## Ta_Mo defect in freestanding single-layer 2H-MoS2 at +4% biaxial strain
rev-vdW-DF2 results
remark: not checked against measurements
formation energy of the neutral defect, referenced to bcc Ta and bcc Mo: -0.81 eV

## Zr on W's site in free-standing monolayer 2H-WSe2
r2SCAN+rVV10 results
remark: a lower bound, as the guest's own compounds aren't counted; not checked against measurements
formation energy E_f of the neutral defect in the W-rich limit, relative to hcp Zr: -1.19 eV
formation energy E_f of the neutral defect in the Se-rich limit, relative to hcp Zr: -2.81 eV

## single W atom adsorbed on a suspended h-BN monolayer
rev-vdW-DF2 results
remark: not checked against measurements
ΔHf(q = 0) vs bcc W: 8.38 eV

## V substituting for Mo in a free-standing 2H-MoSe2 monolayer
rev-vdW-DF2 results
remark: a lower bound, as the guest's own compounds aren't counted; not checked against measurements
formation energy of the neutral defect under Mo-rich conditions, with μ_V referenced to bcc V: 0.20 eV
formation energy of the neutral defect under Se-rich conditions, with μ_V referenced to bcc V: -1.65 eV

## an adatom of Au on free-standing monolayer WS2 (2H) under 2% biaxial compression
r2SCAN+rVV10 results
remark: not checked against measurements
neutral defect formation energy referenced to fcc Au: 2.86 eV

## substitutional Sc on the Mo site in freestanding 2H-MoTe2 monolayer
HSE06 hybrid DFT results
remark: not checked against measurements
E_form (neutral, hcp Sc and bcc Mo references): -0.67 eV

## S-substitutional H in freestanding ML 1T-HfS2
HSE06 hybrid DFT results
remark: depends on the cell's size; a lower bound, as the guest's own compounds aren't counted; not checked against measurements
ΔEf, neutral charge state, Hf-rich, H supplied by H2 gas: 0.21 eV
ΔEf, neutral charge state, S-rich, H supplied by H2 gas: 2.87 eV

## a vacancy of Se in free-standing monolayer GaSe
HSE06 hybrid DFT results
remark: not checked against measurements
formation energy for q = 0 with μ_Se = E(bulk Se): 3.01 eV
zero-charge formation energy in Ga-rich growth conditions: 1.59 eV
zero-charge formation energy in Se-rich growth conditions: 3.01 eV

## a vacancy of S in free-standing monolayer SnS (puckered)
HSE06 hybrid DFT results
remark: not checked against measurements
q = 0 formation energy w.r.t. α-S: 2.21 eV
zero-charge formation energy in Sn-rich growth conditions: 1.40 eV
zero-charge formation energy in S-rich growth conditions: 2.21 eV

## Se-substitutional C in freestanding ML 1T-PtSe2
r2SCAN+rVV10 results
remark: depends on the cell's size; a lower bound, as the guest's own compounds aren't counted; not checked against measurements
neutral-defect formation energy (platinum-rich, C from graphite): 3.32 eV
neutral-defect formation energy (selenium-rich, C from graphite): 3.85 eV

## S-substitutional Br in freestanding ML 1T-ZrS2
rev-vdW-DF2 results
remark: depends on the cell's size; not checked against measurements
neutral formation energy referenced to solid Br and α-S: 0.08 eV

## Se-site Sb in free-standing InSe single layer
r2SCAN+rVV10 results
remark: not checked against measurements
q = 0 formation energy w.r.t. solid Sb and solid Se: 2.26 eV

## Zn_Sn point defect in unsupported puckered 2D SnSe
HSE06 hybrid DFT results
remark: not checked against measurements
formation energy when neutral (from hcp Zn and α-Sn): -0.30 eV